Ge$_4$NdO$_{12}$Sr$_3$ (#229) by r²SCAN+rVV10 -> crystal density 6.53 g/cc, formation energy with respect to competing phases 76 meV per atom, total DOS at the Fermi energy 0.04 per eV per atom